r2SCAN+rVV10 shifted to the HSE06 gap predicts that NaTl2YCl6 (space group No. 148) has an onset of direct absorption at 1 per μm of 5.24 eV, a calculated onset above band gap of 0.08 eV, an onset of direct absorption at 10 per μm of 5.49 eV, a direct absorption at 589 nm of 0.00 per μm and an efficiency of an ideal solar cell 0.5 μm thick by direct absorption of 0.0 %.

HSE gives K2PdAt4 (space group No. 123) a calculated least direct gap of 1.44 eV, a calculated band gap with spin-orbit coupling of 0.66 eV and a calculated least direct gap with spin-orbit coupling of 1.22 eV.

r²SCAN gives Ba2Pt6InSi (space group No. 12) a unscreened plasma energy of free electrons of 3.01 eV, a least unscreened plasma energy over polarisations of 2.32 eV, a lowest plasmon of 11.39 eV, a sunlight absorbed by an opaque piece of 47 %, a daylight through a 10 nm film of 23 % and a width of hyperbolic range of 0.00 eV.

r2SCAN+U gives RaSr2Mn2Si4O14 (space group No. 5) an effective density of valence states at 300 K of 1.1e+21 per cm³, a distance to the next valence band of its spin of 0.06 eV and a distance to the valence top of the other spin of 0.67 eV.

r²SCAN predicts that ScPt2Sn (space group No. 59) has a nearest neighbours (Pt–Sn) of 2.83 Å and a nearest neighbours (Sc–Pt) of 2.83 Å.

r²SCAN gives TiPd15Sn4 (space group No. 123) an interband ε2 (3 eV) of 14 and an interband ε2 (5 eV) of 5.7.

r2SCAN+rVV10 predicts that Bi3PS3 (space group No. 11) has an electron mass (along b) of 0.19 m_e, an electron mass (at 2° from the normal to the bc plane) of 0.24 m_e and an electron mass (at 2° from c) of 0.50 m_e.

r²SCAN predicts that Sc4Rh3Ir (space group No. 139) (remark: metallic, and in good metals electrons carry most of the heat) has a bulk over shear modulus of 2.43, a longitudinal sound speed of 5.35 km/s, a transverse sound speed of 2.76 km/s, a mean sound speed of 3.09 km/s, a Debye temperature of 360 K and a minimum lattice thermal conductivity of 0.93 W/(m K).

r2SCAN+rVV10 predicts that Y8Ge3Te3Se (space group R-3m) has a formation energy of -1.4 eV per atom.

HSE predicts that Sr2Mn2OSe2F2 (space group No. 139) has a calculated least direct gap of 3.11 eV.

HSE gives antimony monophosphide (SbP) (space group No. 5) a calculated band gap with spin-orbit coupling of 0.00 eV.

r²SCAN gives Os-189 Moessbauer spectrometry of KMnOsO6 (space group No. 149) an isomer shift against a source of ¹⁸⁹Ir (Os) of -1.79 mm/s.